Computed values

We ran HSE06 on r2SCAN geometries on an O atom (bonded to 3 In and 1 Zn; 3.19 Å from the defect) at interstitial H (charge -1; as H on metal; nearest metals In at 1.8 Å, In at 2.3 Å, Ga at 3.2 Å, Zn at 3.5 Å and Ga at 3.5 Å) in underdense amorphous InGaZnO4 of density 5.53 g/cm³ (remark: such values missed their lab check; a learned potential made the glass; usually not the lowest form at this charge) and found that its ¹⁷O quadrupole coupling C_Q (eQV_zz/h) is -1.98 MHz.